DFT results

| Compound | Symmetry | Theory | Net magnetic moment [μB/atom] |
|---|---|---|---|
| Cs2ZrF6 | P-3m1, no. 164 | r2SCAN+rVV10 | 0.00 |